Computed values

## the reaction CH3OH* → CH3* + OH* on Mo/N-terminated β-Mo2N(001)
harmonic transition-state theory on RPBE//rev-vdW-DF2 results
base-10 logarithm of the forward reaction rate constant in s⁻¹ at 200 °C: -0.8
base-10 logarithm of the forward reaction rate constant in s⁻¹ at 300 °C: 1.6
base-10 logarithm of the forward reaction rate constant in s⁻¹ at 400 °C: 3.3
log10 k$_b$ (s⁻¹ per site, unit coverages) at 300 °C: -5.5
log10 of the reaction probability per gas-surface collision at 300 °C: -12.2